Calculated properties

At the r2SCAN+SOC level, KHgTlCl₆ (space group No. 149) (remark: doubtful: it includes the strain energy of another functional's geometry) shows an E_f of -1.13 eV/atom. According to LDA, TiHfCN (space group No. 123) has an E_f of -1.57 eV/atom. At the PET-OMat-S (machine-learned potential) level, Rb₂InAsBr₆ (space group No. 148) shows an E_f of -1.17 eV/atom. According to rVV10, ordered Hf₀.₅Zr₀.₅SnSe₄ (space group No. 2) has an E_f of -0.74 eV/atom.